r2SCAN run on triclinic CrBi7Si8O28 (No. 1) (remark: the magnetic order is undecided) finished: net spin moment = 0.07 μB per atom
r2SCAN run on orthorhombic Ag3PTe4 (No. 31) finished: net spin moment = 0.00 μB per atom
r2SCAN run on rhombohedral V2Ti2C3 (No. 166) finished: net spin moment = 0.00 μB per atom
r2SCAN run on argyrodite GaAg9Se6 (No. 198) finished: net spin moment = 0.00 μB per atom
r²SCAN+rVV10 run on monoclinic MoTa2SeS5 (No. 8) finished: net spin moment = 0.00 μB per atom
r2SCAN run on orthorhombic PdLaKO3 (No. 71) finished: net spin moment = 0.00 μB per atom
r²SCAN+rVV10 run on orthorhombic ordered SnSe0.5S0.5 (No. 26) finished: net spin moment = 0.00 μB per atom
r2SCAN run on orthorhombic RuMn3 (No. 63) finished: net spin moment = 0.97 μB per atom
r2SCAN run on monoclinic Zr3C2 (No. 12) finished: net spin moment = 0.00 μB per atom
r2SCAN run on orthorhombic Ti2NdNaO6 (No. 26) (remark: 4f moments left out) finished: net spin moment = 0.00 μB per atom
r2SCAN run on ThB2C (R-3m) finished: net spin moment = 0.00 μB per atom
HSEsol run on monoclinic Zn24Hg7MgSe32 (No. 8) finished: net spin moment = 0.00 μB per atom
HSE06 run on rhombohedral Sn3Bi2Te6 (No. 166) finished: net spin moment = 0.00 μB per atom
HSE06+D3 run on Zn4TeSe2S (I-4) finished: net spin moment = 0.00 μB per atom
r²SCAN+rVV10 run on hexagonal Rh3NdB2 (No. 191) (remark: 4f moments left out) finished: net spin moment = 0.00 μB per atom
r2SCAN run on orthorhombic PdNiCuO4 (No. 74) finished: net spin moment = 0.14 μB per atom
r²SCAN+rVV10 run on monoclinic Rb2TeSe4 (No. 12) finished: net spin moment = 0.00 μB per atom
r²SCAN+rVV10 run on tetragonal HfGeS (No. 129) finished: net spin moment = 0.00 μB per atom
r²SCAN+rVV10 run on cubic Pd3ZnP16F48 (No. 216) (remark: the magnetic order is undecided) finished: net spin moment = 0.03 μB per atom
r²SCAN+rVV10 run on delafossite platinum cobaltate finished: net spin moment = 0.00 μB per atom
r2SCAN run on Ca4Ag3In (R-3m) finished: net spin moment = 0.00 μB per atom
r2SCAN run on RbK2TbV2O8 (P-3m1) (remark: 4f moments left out) finished: net spin moment = 0.00 μB per atom
r2SCAN run on hexagonal Cu7Ge (No. 187) finished: net spin moment = 0.00 μB per atom
HSE06 run on orthorhombic cesium tin iodide (CsSnI3) (No. 62) finished: net spin moment = 0.00 μB per atom
r2SCAN run on monoclinic MgNa4Si2Se6 (No. 5) finished: net spin moment = 0.00 μB per atom
r2SCAN run on Pd5Pt3 (R-3m) (remark: the magnetic order is undecided) finished: net spin moment = 0.26 μB per atom
r2SCAN run on Li4F3 (P4/nmm) finished: net spin moment = 0.00 μB per atom
r²SCAN+rVV10 run on Ba2NbN3 (C2/c) finished: net spin moment = 0.00 μB per atom
r2SCAN run on monoclinic Ti3Hf2Si4 (No. 14) finished: net spin moment = 0.00 μB per atom
r2SCAN run on orthorhombic PtCoTi (No. 63) finished: net spin moment = 0.00 μB per atom
r²SCAN+rVV10 run on rhombohedral BiBa2SbO6 (No. 148) finished: net spin moment = 0.00 μB per atom
r²SCAN+rVV10 run on tetragonal ZnLiAsO4 (No. 82) finished: net spin moment = 0.00 μB per atom